Calculated properties

r2SCAN+rVV10 predicts that InGaSb2 in I-42d has a mean phonon frequency (In) of 116 cm-1, a mean phonon frequency (Ga) of 160 cm-1 and a mean phonon frequency (Sb) of 126 cm-1.
r2SCAN+U predicts that Ba3MnSn2O9 in P-3m1 has a mean phonon frequency (Ba) of 120 cm-1, a mean phonon frequency (Mn) of 296 cm-1, a mean phonon frequency (Sn) of 215 cm-1 and a mean phonon frequency (O) of 375 cm-1.
r²SCAN predicts that MgZn2WN4 in I-42m has a mean phonon frequency (Mg) of 316 cm-1, a mean phonon frequency (Zn) of 174 cm-1, a mean phonon frequency (W) of 200 cm-1 and a mean phonon frequency (N) of 556 cm-1.
r²SCAN predicts that La7Ni3 in P63mc has a mean phonon frequency (La) of 72 cm-1 and a mean phonon frequency (Ni) of 96 cm-1.